Within r2SCAN+rVV10, MoGa2 (Fddd) is found to have a mass density of 8.69 g cm⁻³, an energy relative to competing phases of 83 meV atom⁻¹, an E<sub>coh</sub> per atom of 4.14 eV/atom and an electronic density of states at the Fermi level N(E<sub>F</sub>) of 0.41 per eV per atom.